- As7 Ga6 In1 (space group R3m): DFT (PBEsol) theoretical Eg 0.0 eV